First-principles data

When a neutral vacancy on the Ti sublattice (14-fold site) in Ti₃GeN (Cmcm) (30-atom host supercell) is calculated with DFT-PBEsol, the density of states within about 0.4 eV of the Fermi level is 0.561 states/eV per atom. When Ni₂MnFe (C2) is calculated with DFT-PBEsol (remark: doubtful), the density of states within about 0.4 eV of the Fermi level is 1.344 states/eV per atom, the spin polarisation near the Fermi level is -7.15 %, the largest spin moment on one atom is 2.551 μB and the energy of mixing from NiFe and NiMn in the P2/m structure is 18.15 meV/atom. We ran DFT (LDA) on a neutral Al-on-Y antisite defect (next to 16 Al) in Y₂CuAl₇ (P4mm) (supercell size: 30 atoms, reference: pure elements) (remark: doubtful: it includes the strain energy of another functional's geometry) and found that its formation energy is 2.90 eV. When the (1 0 0) surface plane of YIrPtSi₂ (P4/nmm) (8.2 Å thick film) is calculated with DFT-r2SCAN, the calculated band gap is 0.00 eV. We ran r²SCAN+SOC on the (0 0 1) surface plane of Nb₂W₈Mo (C2/m) (13.7 Å thick film) and found that its density of states within about 0.2 eV of the Fermi level is 0.656 states/eV per atom. We ran DFT-HSE06 on Mn substituting for Rh in Sr3YRhO6 (R-3c) (1 in 4) and found that its calculated widest gap near the Fermi level is 3.090 eV, its calculated gap between filled and empty levels is 3.090 eV, its net spin moment of the cell is 4 μB and its largest spin moment on one atom is 3.493 μB. When AZTS (Pmc2₁) is calculated with PET-OMat-S (machine-learned potential), the elastic Debye temperature is 216.6 K. When a neutral vacancy on the Ba sublattice in BaSn₂F₅I (Pmma) (supercell size: 36 atoms, reference: pure elements) is calculated with r²SCAN+rVV10, the formation energy is 9.55 eV. When Ga-site Ru in L12 Fe₃Ga (site fraction 1/8) is calculated with AM05, the density of states within about 0.4 eV of the Fermi level is 0.868 states/eV per atom, the spin polarisation near the Fermi level is -23.25 %, the net spin moment of the cell is 54.24 μB and the largest spin moment on one atom is 2.344 μB. When the (101̄0) surface plane of MgVN₂ (R3̄m) (4.2 Å thick film) is calculated with DFT-PBEsol, the work function is 4.37 eV. We ran DFT-r2SCAN on Cu₅Si₁₀Ge₂P₁₃ (Cm) (near pair) and found that its calculated widest gap near the Fermi level is 0.472 eV and its calculated gap between filled and empty levels is 0.472 eV. We ran PBEsol+DMFT on N substituting for O in CuAuO2 (P63/mmc) (1 in 16) and found that its largest lasting moment of a d shell in the paramagnet is 0.740 μB and its largest instantaneous moment of a d shell is 1.011 μB. When Ir₇SbSi₁₀ (Cm) (near pair) is calculated with HISS (remark: doubtful: the cells may differ in a second way, such as a distortion that only some of them made, so their differences needn't come from the stated change), the density of states within about 0.4 eV of the Fermi level is 0.116 states/eV per atom. We ran BLYP on the (1 0 0) surface plane of Pd₈Au₂Te (C2/m) (6.9 Å thick film) and found that its work function is 4.69 eV. When the (112̄0) surface plane of KInH (R3̄m) (10.2 Å thick film) is calculated with DFT-r2SCAN (remark: doubtful: it includes the strain energy of another functional's geometry), the surface energy is 0.45 J/m2. When the (1 1 0) surface plane of barium holmium niobate (Fm3̄m) (11.9 Å thick film) is calculated with DFT-PBEsol, the net magnetic moment is 0.40 μB/atom. We ran DFT-HSE06 on the (1 0 1) surface plane of tetra-auricupride (AuCu) (15.5 Å thick film) and found that its calculated band gap is 0.00 eV. We ran r²SCAN+D3(BJ) on a neutral Pt vacancy in Zr2PtS6 (P-3m1) (36-atom cell) and found that its mean outward shift of the defect site's first shell of neighbours is -0.138 Å and its largest shift of a host atom is 0.851 Å. When the (100) surface of VWRu (P4/nmm) (7.6 Å film) is calculated with DFT-PBEsol, the density of states within about 0.2 eV of the Fermi level is 0.969 states/eV per atom. When the (1 1 0) surface plane of Ag₂Al (C2/c) (8.2 Å thick film) is calculated with PET-OMat-S (machine-learned potential), the surface energy is 0.96 J/m2. When Zr₄C₃ (Cmmm) is calculated with DFT-PBEsol, the density of states within about 0.4 eV of the Fermi level is 0.428 states/eV per atom. We ran PET-OMAD-S (machine-learned potential) on C14 Mg2Lu (P63/mmc) and found that its lowest optical phonon at the zone centre (negative if imaginary) is 50.61 cm⁻¹. When the (11-20) surface of Ti2Se3 (R-3c) (12.5 Å film) is calculated with DFT-r2SCAN, the work function is 4.83 eV. When Be substituting for Ga (next to 3 As and 1 P) in InGa3PAs3 (P1) (1 in 12) is calculated with DFT-HSE06, the calculated widest gap near the Fermi level is 1.103 eV and the calculated gap between filled and empty levels is 0.000 eV. We ran HSE06+D3(BJ) on P-site Pb (next to 3 P) in P₂Se (P2₁/m) (site fraction 1/16) (remark: doubtful: it includes the strain energy of another functional's geometry) and found that its substitution energy is 1.14 eV. When the (112̄0) surface plane of MgTi₅ (P6̄m2) (5.8 Å thick film) is calculated with HISS, the calculated band gap is 0.00 eV. When the (0 1 0) surface plane of Pb₃S₂Se (P2₁/m) (9.0 Å thick film) is calculated with DFT-r2SCAN (remark: doubtful: the cells may differ in a second way, such as a distortion that only some of them made, so their differences needn't come from the stated change), the ionization energy is 4.61 eV. We ran DFT-HSE06 on the (0 1 0) surface plane of Rb₂In₂As₂O (C2/m) (10.7 Å thick film) and found that its ionization energy is 4.32 eV. When Al-site Ag (site 1 of 2) in D022 niobium trialuminide (I4/mmm) (site fraction 1/27) is calculated with rMS-RPBEl, the density of states within about 0.4 eV of the Fermi level is 0.271 states/eV per atom. We ran DFT-PBEsol on the (1 0 0) surface plane of W₄MoSi₁₀ (C2/m) (8.3 Å thick film) and found that its calculated band gap is 0.00 eV. We ran r²SCAN+rVV10 on the (1 0 0) surface plane of MoRh₂Co (I4/mmm) (3.8 Å thick film) and found that its work function is 4.85 eV. When the (112̄0) surface plane of RbMgCrF₆ (P312) (10.5 Å thick film) is calculated with DFT-HSE06, the mean distance to the nearest neighbour is 1.978 Å, the distance between the film's outermost nuclei is 10.05 Å and the shortest distance between two atoms is 1.803 Å.